Computed values

r²SCAN+rVV10 predicts that a surface O atom (bonded to Ta, and to Si of the adsorbate; accepting an H bond from O; 1.1 Å below the adsorbate-free surface's top heavy atom) beside reacted SiH2Cl2 (split into ClH2Si (on O) and Cl (on Ta)) on amorphous Ta2O5 with 4.7 OH per nm² (coverage 0.79 per nm²) (remark: one small patch, and a learned potential made the glass; the surface is metastable, as it has a lower form; other products may be lower) has a bond length O-Ta of 2.00 Å, a bond length O-Si (to the adsorbate) of 1.61 Å and a hydrogen-bond length from H to its acceptor (accepted from O) of 2.28 Å.